Calculated properties

Task: estimate the r2SCAN on r2SCAN+rVV10 geometries result for a C atom (in a molecule with no bond to the surface; bonded to H, C and N; 0.6 Å below the adsorbate-free surface's top heavy atom) of intact adsorbed imidazole on amorphous SiO2 with 4.1 Si-CH3 per nm² (coverage 0.69 per nm²) (remark: one small patch, and a learned potential made the glass).
Answer: ground-state Bader charge of C 0.43 e, net Bader charge of the core-ionized carbon atom, core-hole charge included -0.77 e and adsorbate's uptake of Bader electrons in response to core ionisation (overstates the charge transfer) 0.08